AMSET without the carriers' screening of phonons (r2SCAN's bands fitted to HSE06's, with spin-orbit coupling) gives Y₃AlO₆ (Cmc2₁, No. 36) an AMSET-calculated electron mobility μe at 900 K of 2 cm²/(V s), a maximum n-type power factor at 900 K (AMSET) of 1.2 μW/(cm K²), a S (AMSET, ne = 10¹⁹ cm⁻³, T = 900 K) of -407 uV/K, a peak n-type ZT at 900 K with an assumed lattice thermal conductivity of 0.10, an electron mobility μe at 900 K along the second-highest-mobility axis (AMSET) of 1 cm²/(V s) and an inverse electron lifetime due to polar phonons in the impurity-free crystal at 900 K of 746.5 per ps.
AMSET without the carriers' screening of phonons (r2SCAN's bands fitted to HSE06's, with spin-orbit coupling) gives MgZnTeSe (Pca2₁, No. 29) (temperature: 900, bands: hse06, carriers: electrons, doping: 19) an AMSET-calculated electron mobility μe at 900 K of 70 cm²/(V s), an electron mobility μe at 900 K along the second-highest-mobility axis (AMSET) of 68 cm²/(V s), a relative contribution of polar optical phonons to electron scattering in the pure crystal at 900 K of 95 %, an inverse electron lifetime due to polar phonons in the impurity-free crystal at 900 K of 127.0 per ps, an electron mobility at n = 10¹⁹ cm⁻³ and 900 K (AMSET) of 57 cm²/(V s) and a σ (AMSET, ne = 10¹⁹ cm⁻³, T = 900 K) of 91 S/cm.
AMSET without the carriers' screening of phonons (r2SCAN's bands fitted to HSE06's, with spin-orbit coupling) gives Sr₄Cu₂O₇ (C2/m, No. 12) (temperature: 900, bands: hse06, carriers: electrons, doping: 19) an AMSET-calculated electron mobility μe at 900 K of 1 cm²/(V s), an electron mobility μe at 900 K along the second-highest-mobility axis (AMSET) of 0.0 cm²/(V s), a relative contribution of polar optical phonons to electron scattering in the pure crystal at 900 K of 97 %, an inverse electron lifetime due to polar phonons in the impurity-free crystal at 900 K of 1014.0 per ps, an electron mobility at n = 10¹⁹ cm⁻³ and 900 K (AMSET) of 1 cm²/(V s) and a σ (AMSET, ne = 10¹⁹ cm⁻³, T = 900 K) of 1 S/cm.
AMSET, without screening, in r2SCAN with spin-orbit coupling predicts that ScSb3Te6 (R-3m) (temperature: 900, carriers: electrons, doping: 19) has an AMSET-calculated electron mobility μe at 900 K of 10 cm²/(V s), a S (AMSET, ne = 10¹⁹ cm⁻³, T = 900 K) of -471 uV/K and a maximum n-type power factor at 900 K (AMSET) of 16.5 μW/(cm K²).